Simulation summary

Li2ScGaTe4 in I-4 was studied in MACE-MPA-0 (machine-learned potential), where its formation enthalpy equals -0.83 eV atom⁻¹.
In experiments on SrC2 (I4/mmm), the formation enthalpy is -18 kcal/mol (298 K). Within HSE, SrC2 in P42/mnm (remark: doubtful: it includes the strain energy of another functional's geometry) is found to have a formation enthalpy of 0.00 eV atom⁻¹.
Within HSE, Hf2PdGa in Fm-3m (remark: doubtful: it includes the strain energy of another functional's geometry) is found to have a formation enthalpy of -0.50 eV atom⁻¹.
Ag3Al5 in Amm2 was studied in AM05, where its formation enthalpy equals -0.04 eV atom⁻¹.